Computed values

Formula & Space group & System & Theory & Remark & Substitution energy [eV] \\
\hline
GeSi5N8 & I-4 & Al substituting for Si (site 1 of 2), 1 in 10 & PET-OMat-S (machine-learned potential) & - & 0.66 \\
Na3AgIn2 & Fd-3m & Cd substituting for Ag, 1 in 4 & rev-vdW-DF2 & doubtful: it includes the strain energy of another functional's geometry & 0.04 \\
Hf2SSe2Te & P3m1 & Br substituting for S, under +1.2% of biaxial strain in the (0001) plane (on the ordered crystal's own axes), 1 in 4 & rSCAN & doubtful: it includes the strain energy of another functional's geometry & 0.59 \\
PtAu & P-6m2 & Li substituting for Au, 1 in 18 & PET-OMat-S (machine-learned potential) & - & -1.80 \\